Computed values

## hexagonal BN, aluminum dopant on a boron site (Al_{B}), M_tot = 0 μ_B at q = 0, M_tot = 1 μ_B at q = -1
DFT (r2SCAN) results
remark: one charge is never the lowest (negative U); one vibration describes it poorly; from an extrapolated curve; such barriers missed their lab check, and real ones can be far lower
classical electron trapping barrier from configuration-coordinate potential energy curves, defect charge 0 before capture: 0.34 eV
Marcus barrier height for electron trapping at the defect with charge 0: 0.31 eV
Marcus barrier for hole capture in charge state -1: 1.29 eV

## wurtzite GaN in P63mc, Be on Ga's site, charge 0, spin 1/2, about C3v symmetry, nucleus: N with 4 Ga at 1.95 Å, 2.99 Å from the atom with the most spin, mean of 3 alike
PBEsol on HSE06 geometries results
isotropic ¹⁴N hfcc: 2.96 MHz
¹⁴N anisotropic hyperfine constant b (A∥ = a + 2b): 2.85 MHz
¹⁴N quadrupole coupling constant e²qQ/h: 0.27 MHz
local spin population from Voronoi analysis: 0.053 electrons

## amorphous InGaZnO_x (In/Ga/Zn molar ratio 1/2/1), O atom (bonded to 2 In, 1 Ga and 1 Zn; 2.76 Å from the defect) at an O vacancy holding two H (charge 0; as two H on metals; the missing O was bonded to 1 In, 1 Ga and 1 Zn; nearest metals Zn at 1.8 Å, Ga at 2.1 Å, In at 2.6 Å, Ga at 3.1 Å and Ga at 3.2 Å)
DFT (r2SCAN) results
remark: not checked against measurements; a learned potential made the glass; with the core hole its sign may differ
initial-state O 1s core-level binding energy shift relative to the O average in the defect-free film: -0.17 eV
defect-induced initial-state shift in the O 1s binding energy of the same atom: -0.05 eV

## dissociation of adsorbed SiHCl3 into SiHCl2* and Cl* on the Ru/Si-terminated (110) surface of CsCl-type RuSi at an extra Si precoverage of 14.4 nm⁻², lateral cell area: 0.97 nm²
r2SCAN+rVV10//rev-vdW-DF2 results
remark: the same calculation in rev-vdW-DF2 missed its lab check on clean surfaces' barriers; the surface itself rearranges; it binds differently on the clean surface; the clean surface's value is doubtful
E_TS(covered) − E_TS(clean), both relative to the gas phase: 0.36 eV

## perovskite SrZrO3 with 1 Zr replaced by Ge in a supercell of 8 formula units, relaxed to zero stress, P-1 symmetry
r2SCAN+rVV10 results
remark: not checked against measurements
calculated band gap E_g: 4.31 eV

## Cu at the Σ3 (111)[1-10] symmetric tilt grain boundary in bcc W, 1.44 solute atoms per nm²
RPBE results
remark: the same calculation in r2SCAN missed its lab check
ΔE_seg of the lowest-energy segregation site vs. the most stable bulk W site (negative = favourable): -1.15 eV

## TaSi2 in P6222, vanadium diffusing by the vacancy mechanism, Ta-site species + V_Ta pair, chemical-potential range cut off by elemental precipitation or spontaneous vacancies, stability against other compounds not imposed
RPBE on r2SCAN geometries results
remark: the same calculation in r2SCAN missed its lab check; an upper bound; diffusion in real samples may be far faster
Ta-rich activation energy for diffusion via equilibrium vacancies: 8.24 eV
Si-rich activation energy for diffusion via equilibrium vacancies: 6.91 eV

## substitutional Al on a Si site at the C54 TiSi2(001)/bcc Ta(110) coincidence interface, solute coverage of one atom per 1.18 nm², 6 surface cells matched to 15, twisted by 10.7°, Ta under 1.6% and 0.2% strain, shortest axis taken as a and longest as c
RPBE results
remark: not checked against measurements; an idealized interface, with no sites tried inside the Ta
ΔE_seg for the lowest-energy segregation site, bulk TiSi2 substitutional reference (negative = attractive): -0.63 eV

## rutile SnO2, lithium interstitial defect (Li_{i}), charge state +1
DFT (PBEsol) results
on-site force constant of Li along the softest direction: 3.3 eV/Å²
intermediate principal on-site spring constant k_mid of lithium: 11.1 eV/Å²
maximum principal value of the onsite force-constant tensor Φ_ii of the lithium atom: 11.1 eV/Å²

## o-HfO2 in Pca21, nitrogen-nitrogen pair (N_{O}–N_{O}), charge +1, spin 1/2, on the O site with 3 Hf at a mean 2.10 Å and the O site with 3 Hf at a mean 2.10 Å, about C1 symmetry, nucleus: N with 1 N at 1.37 Å and 4 Hf at 2.17 to 2.90 Å, part of the defect, 1.37 Å from the atom with the most spin
DD-PBE0 on HSE06 geometries results
remark: the electron may be partly the host's own
isotropic ¹⁴N hfcc: 4.05 MHz
¹⁴N anisotropic hyperfine constant b (A∥ = a + 2b): 14.4 MHz
local spin population from Voronoi analysis: 0.282 electrons

## Si(100)-(2×1):H (one H per dimer atom), reaction Si-H* + Ti(OMe)4 → Si-Ti(OMe)3* + MeOH (ligand exchange on a hydrogen-ended surface), lateral cell size 1.18 nm²
RPBE//r2SCAN+rVV10 results
remark: not checked against measurements
reactant E_ad (negative for exothermic adsorption): 0.50 eV
reaction energy from separated reactants to separated products: 1.20 eV
energy of the adsorbed products relative to the separated reactants, prior to desorption: 1.19 eV
desorption energy E_des of the gaseous product: 0.01 eV

## Ta2AlC in P63/mmc, F migration by the interstitial mechanism, in the fastest direction, within the (001) plane, under 1 bar each of HF and H2, as if the solution stayed dilute and no compound formed
PBEsol + harmonic transition-state theory on rescaled r2SCAN geometries and vibrations results
remark: not checked against measurements; one saddle of the network is mostly a move of host atoms, with an assumed prefactor
base-10 logarithm of the permeability in atoms per meter per second at 100 °C: -9.9
base-10 logarithm of the permeability in atoms per meter per second at 400 °C: 2.4
base-10 logarithm of the permeability in atoms per meter per second at 800 °C: 8.2

## Ge(110) with one H on each top Ge atom, etch step Br2(g) → Br (on a further H) + Br (on the site's own Ge and its neighbour Ge), with the surface's Ge-Ge (the named bond) and Ge-Ge and Ge-H parted, which frees HBr (the first reaction of Br2 near the Ge-Ge back bond of (*Ge)(*GeH)GeBr2; once the site has reacted with 1 HBr), A = 1.36 nm² per surface cell
RPBE//r2SCAN+rVV10 results
remark: not checked against measurements
binding energy of the reactant on the surface before reaction (negative if bound): 0.00 eV
reaction energy relative to the separated reactants: -0.87 eV

## aqueous cleavage of the Si-O bond of Si(OH)3-OGe(OH)3 (a cluster model of SiGe's oxide) by HF2⁻ with NH4⁺, with 3 extra water molecules treated explicitly, 1 mol L⁻¹ preassembled etchant, via an associative pathway
r2SCAN-D4/SMD//B3LYP-D4 results
remark: this method missed its lab check; in ωB97M-V/SMD it lies below a neighboring minimum, so is no barrier from that side
relative free energy of the second transition structure (H transfer) at 25 °C, with the sum of the isolated reactants set to zero: 13.9 kJ mol⁻¹
Gibbs free energy of TS3 (Si-O bond cleavage) relative to the separated reactants at 25 °C: 18.9 kJ mol⁻¹

## TiAlN2 in I41/amd, interstitial carbon (C_{i}) diffusion, in its stable configuration C displaces N and occupies its site, in the direction of fastest diffusion, which lies in the (001) plane
PBEsol + harmonic transition-state theory on rescaled r2SCAN geometries and vibrations results
remark: not checked against measurements; most of the impurity would be trapped at vacancies, so a measured diffusivity would be lower
common logarithm of the diffusion constant in m² s⁻¹ at 100 °C: -33.3
common logarithm of the diffusion constant in m² s⁻¹ at 400 °C: -21.5
common logarithm of the diffusion constant in m² s⁻¹ at 800 °C: -16.0
effective activation energy of diffusivity, −k_B d(ln D)/d(1/T), at 400 °C: 1.96 eV
log10 D_0 (D_0 in m²/s, T = 400 °C): -6.8

## amorphous InGaZnO_x (In/Ga/Zn molar ratio 1/4/1), O atom (bonded to 3 Ga at 1.83 to 1.94 Å), quenched structure 8, no defects
r2SCAN with semicore states results
remark: such values missed their lab check; a learned potential made the glass
electric quadrupole coupling constant C_Q of the O-17 nucleus: 5.88 MHz